Simulation summary

When Cl_i in a-In-Ga-Zn-O (In:Ga:Zn = 1:1:4) (at a site where it is a chloride anion at net charge -1, Cl bound to Zn neighbors at 2.31 and 2.71 Å, electron chemical potential at the CBM, μ_Cl = ½μ(Cl2)) is calculated with HISS (remark: a learned potential made the glass; not checked against measurements; one site in one model), the charged-state formation energy (q = -1) is -1.83 eV.
We ran r2SCAN on F_i in a-In-Ga-Zn-O (In:Ga:Zn = 1:1:2) (site of a twofold-coordinated fluoride anion at charge -1, F–Zn and F–In distances of 2.01 and 2.16 Å respectively, Fermi energy at the conduction band edge, with respect to ½F2) (remark: a learned potential made the glass; not checked against measurements; one site in one model) and found that its charged-state formation energy (q = -1) is -3.50 eV.
We ran rev-vdW-DF2 on Al(CH3CH(CH2)CH3) adsorbed on Al-terminated Al3Ta(110) (remark: this method missed its lab check) and found that its E_f [reference phases: Al(s), CH4(g), H2(g)] is 2.38 eV.
We ran optB88-vdW//rev-vdW-DF2 on SiHF2 adsorbed on the Si-terminated C54 TiSi2(111) surface (remark: the same calculation in rev-vdW-DF2 missed its lab check) and found that its ΔE_form with HF, SiH4 and H2 gases as the energy reference is -3.00 eV.
When an O vacancy near the interface of Al2O3 on Al0.25Ga0.75N(0001) (3.2 Å into the amorphous Al2O3 from interface 2, the N face, (000-1), of Al0.25Ga0.75N against Al2O3, at a site bonded to 3 Al, Fermi level at the VBM of Al0.25Ga0.75N, against O2 molecules) is calculated with HISS (remark: one site in one model; includes a wider rearrangement of the stack; not converged with the cell's size; a lower structure may be missing; not checked against measurements), the ΔHf (q = +2) is -0.53 eV.
When interstitial hydrogen in amorphous gallium zinc oxide (Ga:Zn = 2:1) (average over sites, Fermi energy at the conduction band bottom, with respect to ½H2) is calculated with HSE06 (remark: a learned potential made the glass; not checked against measurements), the charged-state formation energy (q = +1) is -0.05 eV, the charged-state formation energy (q = -1) is 0.28 eV and the defect formation energy for q = -1, with only the hydride counted at q = -1 is 0.50 eV.
We ran rev-vdW-DF2 on PH2 on Si-terminated hexagonal MoSi2(10-11) (remark: this method missed its lab check; the surface itself rearranges) and found that its formation energy referenced to gas-phase PH3 and H2 is -1.48 eV.
When amorphous indium gallium oxide (3:1 In:Ga) with one O replaced by N (O site initially coordinated by four In (2.15, 2.16, 2.17, 2.21 Å), Fermi level at the CBM, chemical potentials from ½N2 and ½O2) is calculated with r2SCAN (remark: a learned potential made the glass; not checked against measurements, and a related check on crystals missed; a single hole may be bound too weakly; one site in one model), the charged-state formation energy (q = 0) is 4.94 eV.